We ran r2SCAN+rVV10 on Zn2ScTe4 (P-3m1) and found that its magnetic moment is 0.00 μB per atom. When Mg2IrH5 (P4/nmm, tetragonal) is calculated with HSEsol, the magnetic moment is 0.00 μB per atom. We ran DFT (r2SCAN) on Lu3Ru4Ge13 (Pm-3n, cubic) and found that its magnetic moment is 0.00 μB per atom. When AgBi2Te4 (P-3m1, trigonal) is calculated with r2SCAN+rVV10, the magnetic moment is 0.00 μB per atom.